DFT results

We ran SevenNet-0 (machine-learned potential) on Ti2Pd2GaSb (space group I-42d) and found that its formation energy is -0.62 eV atom⁻¹.

We ran r2SCAN meta-GGA on VMo4 (space group R-3m) and found that its formation energy is -0.09 eV atom⁻¹.

We ran SevenNet-0 (machine-learned potential) on PdAu<sub>8</sub>Zn<sub>6</sub> (space group R-3) and found that its formation energy is -0.22 eV atom⁻¹.

We ran MACE-MPA-0 (machine-learned potential) on Ni7RhPd2 (space group C2) and found that its formation energy is 0.04 eV atom⁻¹.

When BeHg<sub>3</sub>Te<sub>3</sub>S (space group R3m) is calculated with GGA-PBEsol, the formation energy is -0.20 eV atom⁻¹.

We ran r2SCAN meta-GGA on K3F2Br (space group Immm) and found that its formation energy is -2.62 eV atom⁻¹.

When TiRu<sub>5</sub>Si<sub>4</sub> (space group P4/mmm) is calculated with r2SCAN+D3(BJ)-ATM (remark: doubtful: it includes the strain energy of another functional's geometry), the formation energy is -0.73 eV atom⁻¹.

When In4Ga4P7As (space group Cm) is calculated with r2SCAN meta-GGA, the formation energy is -0.41 eV atom⁻¹.

When Ta<sub>2</sub>VO<sub>6</sub> (space group C2/m) is calculated with HSE06 hybrid DFT, the formation energy is -2.82 eV atom⁻¹.

When Ge<sub>2</sub>SeO<sub>3</sub> (space group P2<sub>1</sub>) is calculated with r2SCAN meta-GGA, the formation energy is -1.34 eV atom⁻¹.

We ran AM05 on FeRhNi<sub>2</sub> (space group P4/mmm) (remark: doubtful: it includes the strain energy of another functional's geometry) and found that its formation energy is -0.05 eV atom⁻¹.

We ran PET-MAD-S 1.6 (machine-learned potential) on AlIn<sub>3</sub>S<sub>4</sub> (space group Pm) (remark: doubtful: it relaxed to a cell whose proportions differ from the given one's by over 8%) and found that its formation energy is -0.78 eV atom⁻¹.

We ran BLYP on In3GaP2Sb2 (space group P3m1) (remark: doubtful: it includes the strain energy of another functional's geometry) and found that its formation energy is -0.16 eV atom⁻¹.

When Zr<sub>4</sub>VN<sub>4</sub> (space group I4/m) is calculated with PET-OMat-S (machine-learned potential), the formation energy is -1.50 eV atom⁻¹.

When Ac<sub>4</sub>Cd<sub>4</sub>As<sub>3</sub>PO<sub>4</sub> (space group I4mm) is calculated with GGA-PBEsol, the formation energy is -1.84 eV atom⁻¹.

We ran GGA-PBEsol on Ta<sub>4</sub>C<sub>5</sub> (space group I4/m) and found that its formation energy is -0.16 eV atom⁻¹.

We ran GGA-PBEsol on monoclinic Co<sub>3</sub>Se<sub>4</sub> and found that its formation energy is -0.33 eV atom⁻¹. When Co0.75Se (alloy, γ) is measured, the formation enthalpy is -54.5 kJ/mol (298.15 K, recalculated from 700 K with estimated heat capacity, electrochemical cell EMF).

When HfZr<sub>3</sub>Ta<sub>2</sub>W<sub>2</sub>Si<sub>4</sub> (space group Pm) is calculated with BLYP (remark: doubtful: it includes the strain energy of another functional's geometry), the formation energy is -0.54 eV atom⁻¹.

When Co<sub>2</sub>Os<sub>2</sub>Ga (space group Cm) is calculated with optPBE-vdW, the formation energy is 0.08 eV atom⁻¹.

We ran r2SCAN+rVV10 on Ti<sub>4</sub>CoNi<sub>3</sub> (space group Amm2) and found that its formation energy is -0.36 eV atom⁻¹.

We ran PET-OMat-S (machine-learned potential) on Ti<sub>2</sub>Ta<sub>2</sub>Pt<sub>4</sub>Al<sub>3</sub>Cu<sub>5</sub> (space group Fmm2) and found that its formation energy is -0.41 eV atom⁻¹.

We ran OFR2 on Rh<sub>2</sub>Pt<sub>5</sub> (space group C2/m) (remark: doubtful: it includes the strain energy of another functional's geometry) and found that its formation energy is -0.01 eV atom⁻¹.

We ran PET-OMAD-S (machine-learned potential) on Ba<sub>2</sub>SrIn<sub>3</sub>Sn<sub>3</sub>H<sub>3</sub> (space group R3) and found that its formation energy is -0.47 eV atom⁻¹.

When CaMg2CdSe4 (space group I4/mmm) is calculated with PET-MAD-S 1.6 (machine-learned potential), the formation energy is -1.44 eV atom⁻¹.

We ran SCAN+rVV10 on CeHg<sub>3</sub> (space group P6<sub>3</sub>/mmc) (remark: doubtful: it includes the strain energy of another functional's geometry) and found that its formation energy is -0.48 eV atom⁻¹.

When LuAlLa<sub>6</sub>O<sub>2</sub> (space group Pmma) is calculated with HSE06 hybrid DFT (remark: doubtful: it includes the strain energy of another functional's geometry), the formation energy is -1.26 eV atom⁻¹.

We ran TM on In<sub>5</sub>NP<sub>3</sub>As (space group R3m) (remark: doubtful: it includes the strain energy of another functional's geometry) and found that its formation energy is -0.02 eV atom⁻¹.

We ran GGA-PBEsol on Hg<sub>3</sub>Te<sub>2</sub>Se (space group Pm) and found that its formation energy is -0.13 eV atom⁻¹.

We ran DFT-LDA on a two-dimensional structure of Hf<sub>2</sub>TaS<sub>4</sub>Se<sub>2</sub> (space group C2/m) (1 ML) (remark: doubtful: it includes the strain energy of another functional's geometry) and found that its formation energy is -1.37 eV atom⁻¹.

When Hf<sub>2</sub>WSi<sub>2</sub> (space group P4/mbm) is calculated with optPBE-vdW (remark: doubtful: it includes the strain energy of another functional's geometry), the formation energy is -0.64 eV atom⁻¹.

We ran HSE06 hybrid DFT on AgCuZnGeTe4 (space group I-4) and found that its formation energy is -0.28 eV atom⁻¹.

When Ta<sub>4</sub>Pt<sub>5</sub>Zn (space group P4/mmm) is calculated with HSE06 hybrid DFT (remark: doubtful: it includes the strain energy of another functional's geometry), the formation energy is -0.77 eV atom⁻¹.